First-principles data

We ran r2SCAN meta-GGA on monoclinic GaAuAgMg$_{2}$ [P2$_{1}$/m] and found that its d$_{NN}$(Ag–Ga) is 2.61 Å, its d$_{NN}$(Au–Ga) is 2.67 Å, its d$_{NN}$(Mg–Ag) is 2.77 Å and its d$_{NN}$(Mg–Ga) is 2.85 Å.